Simulation summary

Formula, Symmetry, Functional, Result
orthorhombic Ni₃Si (trinickel silicide), #59, r2SCAN, intraband plasma frequency 4.63 eV; Fermi velocity v_F (rms) 4.08 ×10⁵ m/s; ρ_0λ product 9.66 ×10⁻¹⁶ Ω m²; smallest intraband plasma frequency 4.18 eV; maximum plasma frequency 4.99 eV; best-axis ρλ 8.26 ×10⁻¹⁶ Ω m²
hexagonal Ni₂TiSi, #194, r2SCAN, intraband plasma frequency 2.97 eV; Fermi velocity v_F (rms) 2.24 ×10⁵ m/s; ρ_0λ product 15.8 ×10⁻¹⁶ Ω m²; smallest intraband plasma frequency 2.10 eV; maximum plasma frequency 3.32 eV; best-axis ρλ 13.9 ×10⁻¹⁶ Ω m²
Sr2RuRhSi2, P-4m2, r2SCAN, intraband plasma frequency 2.94 eV; Fermi velocity v_F (rms) 4.57 ×10⁵ m/s; ρ_0λ product 27.1 ×10⁻¹⁶ Ω m²; smallest intraband plasma frequency 2.85 eV; maximum plasma frequency 3.12 eV; best-axis ρλ 25.3 ×10⁻¹⁶ Ω m²
tetragonal Mg₄TiRh₅, #123, r2SCAN, intraband plasma frequency 5.23 eV; Fermi velocity v_F (rms) 6.29 ×10⁵ m/s; ρ_0λ product 11.6 ×10⁻¹⁶ Ω m²; smallest intraband plasma frequency 4.73 eV; maximum plasma frequency 5.47 eV; best-axis ρλ 10.7 ×10⁻¹⁶ Ω m²
Ca2In3Ga, Pmm2, r2SCAN, intraband plasma frequency 5.60 eV; Fermi velocity v_F (rms) 8.52 ×10⁵ m/s; ρ_0λ product 13.9 ×10⁻¹⁶ Ω m²; smallest intraband plasma frequency 4.75 eV; maximum plasma frequency 6.81 eV; best-axis ρλ 9.81 ×10⁻¹⁶ Ω m²
tetragonal SrCo₂Ge₂, #139, r2SCAN, intraband plasma frequency 3.08 eV; Fermi velocity v_F (rms) 4.89 ×10⁵ m/s; ρ_0λ product 26.1 ×10⁻¹⁶ Ω m²; smallest intraband plasma frequency 2.73 eV; maximum plasma frequency 3.70 eV; best-axis ρλ 19.8 ×10⁻¹⁶ Ω m²
orthorhombic FeIrZn, #44, r2SCAN, intraband plasma frequency 5.27 eV; Fermi velocity v_F (rms) 4.86 ×10⁵ m/s; ρ_0λ product 10.6 ×10⁻¹⁶ Ω m²; smallest intraband plasma frequency 5.07 eV; maximum plasma frequency 5.37 eV; best-axis ρλ 9.57 ×10⁻¹⁶ Ω m²
monoclinic Ni₅RhTe₁₂, #12, r2SCAN+rVV10, intraband plasma frequency 2.83 eV; Fermi velocity v_F (rms) 3.88 ×10⁵ m/s; ρ_0λ product 27.3 ×10⁻¹⁶ Ω m²; smallest intraband plasma frequency 2.29 eV; maximum plasma frequency 3.10 eV; best-axis ρλ 23.6 ×10⁻¹⁶ Ω m²
LaRh4B, P6/mmm, r2SCAN, intraband plasma frequency 3.87 eV; Fermi velocity v_F (rms) 3.03 ×10⁵ m/s; ρ_0λ product 10.8 ×10⁻¹⁶ Ω m²; smallest intraband plasma frequency 3.23 eV; maximum plasma frequency 4.91 eV; best-axis ρλ 7.17 ×10⁻¹⁶ Ω m²
Y3Cu4B4C3, I4/mmm, r2SCAN, intraband plasma frequency 4.14 eV; Fermi velocity v_F (rms) 5.68 ×10⁵ m/s; ρ_0λ product 17.2 ×10⁻¹⁶ Ω m²; smallest intraband plasma frequency 2.60 eV; maximum plasma frequency 4.73 eV; best-axis ρλ 13.4 ×10⁻¹⁶ Ω m²
monoclinic CaLaC₄, #12, r2SCAN, intraband plasma frequency 3.89 eV; Fermi velocity v_F (rms) 7.30 ×10⁵ m/s; ρ_0λ product 24.6 ×10⁻¹⁶ Ω m²; smallest intraband plasma frequency 3.03 eV; maximum plasma frequency 4.58 eV; best-axis ρλ 19.1 ×10⁻¹⁶ Ω m²
Ca2CrReO6, P21/c, r2SCAN+U, intraband plasma frequency 0.30 eV; Fermi velocity v_F (rms) 0.73 ×10⁵ m/s; ρ_0λ product 436 ×10⁻¹⁶ Ω m²; smallest intraband plasma frequency 0.27 eV; maximum plasma frequency 0.33 eV; best-axis ρλ 367 ×10⁻¹⁶ Ω m²
monoclinic ordered Ba₀.₅Sr₂.₅Au₂, #12, r2SCAN, intraband plasma frequency 2.55 eV; Fermi velocity v_F (rms) 3.45 ×10⁵ m/s; ρ_0λ product 27.8 ×10⁻¹⁶ Ω m²; smallest intraband plasma frequency 2.14 eV; maximum plasma frequency 2.95 eV; best-axis ρλ 22.0 ×10⁻¹⁶ Ω m²
Ba6Rh2Te, P-31m, r2SCAN, intraband plasma frequency 1.68 eV; Fermi velocity v_F (rms) 2.80 ×10⁵ m/s; ρ_0λ product 52.1 ×10⁻¹⁶ Ω m²; smallest intraband plasma frequency 1.58 eV; maximum plasma frequency 1.87 eV; best-axis ρλ 38.7 ×10⁻¹⁶ Ω m²
tetragonal Rb₂KZnF₆, #87, r2SCAN, intraband plasma frequency 0.92 eV; Fermi velocity v_F (rms) 0.83 ×10⁵ m/s; ρ_0λ product 50.7 ×10⁻¹⁶ Ω m²; smallest intraband plasma frequency 0.86 eV; maximum plasma frequency 1.02 eV; best-axis ρλ 45.0 ×10⁻¹⁶ Ω m²
tetragonal Y₂Ir₅AlB₂, #127, r2SCAN, intraband plasma frequency 2.09 eV; Fermi velocity v_F (rms) 3.55 ×10⁵ m/s; ρ_0λ product 44.3 ×10⁻¹⁶ Ω m²; smallest intraband plasma frequency 1.77 eV; maximum plasma frequency 2.62 eV; best-axis ρλ 25.5 ×10⁻¹⁶ Ω m²
tetragonal Sr₂PtAu, #123, r2SCAN, intraband plasma frequency 4.97 eV; Fermi velocity v_F (rms) 7.32 ×10⁵ m/s; ρ_0λ product 15.9 ×10⁻¹⁶ Ω m²; smallest intraband plasma frequency 4.88 eV; maximum plasma frequency 5.02 eV; best-axis ρλ 15.3 ×10⁻¹⁶ Ω m²
tetragonal Ca₂RhO₄, #142, r2SCAN, intraband plasma frequency 2.15 eV; Fermi velocity v_F (rms) 2.19 ×10⁵ m/s; ρ_0λ product 26.9 ×10⁻¹⁶ Ω m²; smallest intraband plasma frequency 0.17 eV; maximum plasma frequency 2.63 eV; best-axis ρλ 18.0 ×10⁻¹⁶ Ω m²
monoclinic HfZr₂Pd₄As₄, #6, r2SCAN, intraband plasma frequency 0.98 eV; Fermi velocity v_F (rms) 2.59 ×10⁵ m/s; ρ_0λ product 145 ×10⁻¹⁶ Ω m²; smallest intraband plasma frequency 0.74 eV; maximum plasma frequency 1.11 eV; best-axis ρλ 98.9 ×10⁻¹⁶ Ω m²
tetragonal Ca₂FeZnN, #123, r2SCAN, intraband plasma frequency 3.14 eV; Fermi velocity v_F (rms) 4.14 ×10⁵ m/s; ρ_0λ product 22.4 ×10⁻¹⁶ Ω m²; smallest intraband plasma frequency 2.51 eV; maximum plasma frequency 4.12 eV; best-axis ρλ 15.5 ×10⁻¹⁶ Ω m²
orthorhombic Mg₃Cu₂Ga₉, #71, r2SCAN, intraband plasma frequency 5.98 eV; Fermi velocity v_F (rms) 9.39 ×10⁵ m/s; ρ_0λ product 13.6 ×10⁻¹⁶ Ω m²; smallest intraband plasma frequency 5.23 eV; maximum plasma frequency 6.73 eV; best-axis ρλ 11.0 ×10⁻¹⁶ Ω m²
orthorhombic RhPt₂Zn, #65, r2SCAN, intraband plasma frequency 7.10 eV; Fermi velocity v_F (rms) 6.33 ×10⁵ m/s; ρ_0λ product 6.45 ×10⁻¹⁶ Ω m²; smallest intraband plasma frequency 6.27 eV; maximum plasma frequency 8.17 eV; best-axis ρλ 4.97 ×10⁻¹⁶ Ω m²
trigonal La₃GeS₂, #164, r2SCAN+rVV10, intraband plasma frequency 3.12 eV; Fermi velocity v_F (rms) 5.09 ×10⁵ m/s; ρ_0λ product 26.6 ×10⁻¹⁶ Ω m²; smallest intraband plasma frequency 2.95 eV; maximum plasma frequency 3.20 eV; best-axis ρλ 25.8 ×10⁻¹⁶ Ω m²
monoclinic Sr₃Ni₄In₂, #12, r2SCAN, intraband plasma frequency 3.47 eV; Fermi velocity v_F (rms) 3.85 ×10⁵ m/s; ρ_0λ product 17.0 ×10⁻¹⁶ Ω m²; smallest intraband plasma frequency 2.03 eV; maximum plasma frequency 4.53 eV; best-axis ρλ 11.1 ×10⁻¹⁶ Ω m²
Sc4PdInGa2, R-3m, r2SCAN, intraband plasma frequency 3.51 eV; Fermi velocity v_F (rms) 4.38 ×10⁵ m/s; ρ_0λ product 18.4 ×10⁻¹⁶ Ω m²; smallest intraband plasma frequency 3.49 eV; maximum plasma frequency 3.52 eV; best-axis ρλ 18.1 ×10⁻¹⁶ Ω m²
orthorhombic YMg₄Ru, #65, r2SCAN, intraband plasma frequency 3.21 eV; Fermi velocity v_F (rms) 4.32 ×10⁵ m/s; ρ_0λ product 22.1 ×10⁻¹⁶ Ω m²; smallest intraband plasma frequency 2.62 eV; maximum plasma frequency 3.83 eV; best-axis ρλ 16.9 ×10⁻¹⁶ Ω m²
trigonal Y₂HfN₃, #164, r2SCAN, intraband plasma frequency 5.17 eV; Fermi velocity v_F (rms) 8.79 ×10⁵ m/s; ρ_0λ product 16.5 ×10⁻¹⁶ Ω m²; smallest intraband plasma frequency 4.45 eV; maximum plasma frequency 5.49 eV; best-axis ρλ 14.8 ×10⁻¹⁶ Ω m²
tetragonal La₅Ru₂Bi, #140, r2SCAN, intraband plasma frequency 2.07 eV; Fermi velocity v_F (rms) 2.48 ×10⁵ m/s; ρ_0λ product 31.1 ×10⁻¹⁶ Ω m²; smallest intraband plasma frequency 1.85 eV; maximum plasma frequency 2.17 eV; best-axis ρλ 29.5 ×10⁻¹⁶ Ω m²
tetragonal Sc₂RuPdC, #123, r2SCAN, intraband plasma frequency 5.47 eV; Fermi velocity v_F (rms) 6.20 ×10⁵ m/s; ρ_0λ product 10.6 ×10⁻¹⁶ Ω m²; smallest intraband plasma frequency 4.54 eV; maximum plasma frequency 6.96 eV; best-axis ρλ 6.24 ×10⁻¹⁶ Ω m²
Hf3AuC, Cmcm, r2SCAN, intraband plasma frequency 3.04 eV; Fermi velocity v_F (rms) 3.78 ×10⁵ m/s; ρ_0λ product 20.8 ×10⁻¹⁶ Ω m²; smallest intraband plasma frequency 2.03 eV; maximum plasma frequency 3.73 eV; best-axis ρλ 14.8 ×10⁻¹⁶ Ω m²
tetragonal CaPd₄Au₈, #139, r2SCAN, intraband plasma frequency 4.91 eV; Fermi velocity v_F (rms) 7.36 ×10⁵ m/s; ρ_0λ product 15.7 ×10⁻¹⁶ Ω m²; smallest intraband plasma frequency 4.47 eV; maximum plasma frequency 5.12 eV; best-axis ρλ 15.0 ×10⁻¹⁶ Ω m²
CaYRh2, Fm-3m, r2SCAN, intraband plasma frequency 5.84 eV; Fermi velocity v_F (rms) 8.73 ×10⁵ m/s; ρ_0λ product 12.8 ×10⁻¹⁶ Ω m²